Simulation summary

We ran revPBE on tetragonal TiYAl2O6 (#123) (constrained to the LuYAl2O6 lattice) and found that its DOS within ~0.2 eV of EF is 0.272 states/eV per atom, its spin polarization near the Fermi level is 100 % and its max. atomic spin moment ms is 0.908 Bohr magnetons. When tetragonal SiGe (#119) is calculated with LDA, the DOS within ~0.2 eV of EF is 0.357 states/eV per atom and the mean magnitude of the group velocity on the Fermi surface is 13.38 10⁵ m/s. When monoclinic PtNiSi (#6) is calculated with PBEsol, the DOS within ~0.2 eV of EF is 0.231 states/eV per atom. We ran PBE on a sheet of HfZrSe3Te (remark: doubtful) and found that its DOS within ~0.2 eV of EF is 0.123 states/eV per atom.